Calculated properties

| crystal | symmetry | method | ΔH_f [eV per atom] |
|---|---|---|---|
| Sc6SbSe4 | Cmcm | r²SCAN | -1.5 |
| V3Mn4Al | Pmmm | r²SCAN | -0.3 |